DFT results

Compound	System	Theory	Effective coordination number of Sr	Mean bond length of Sr [Å]	Effective coordination number of Hf	Mean bond length of Hf [Å]	Effective coordination number of Zr	Mean bond length of Zr [Å]
Sr-W co-doped m-Hf0.5Zr0.5O2 (P21/c), 3.12 cat% Sr and 3.12 cat% W	σ = 0, single SQS configuration, Hf15Zr15SrWO64	r2SCAN+rVV10	6.8	2.369	6.7	2.128	6.7	2.140